DFT results

AM05 predicts that Ag2CdSiSe2S2 (Pc, no. 7) (remark: doubtful: it includes the strain energy of another functional's geometry) has a ΔH_mix relative to Ag2CdSiS4 (Pmn21) and Ag2CdSiSe4 (Pmn21) of 1.497 meV/atom.